compound & symmetry & method & effective mass of electrons [mₑ] \\
\hline
CsK$_{3}$Pb$_{4}$O$_{6}$ & R3, rhombohedral & r2SCAN+rVV10 & 0.52 \\
KZrNO$_{5}$ & C2/c, monoclinic & r2SCAN & 0.98 \\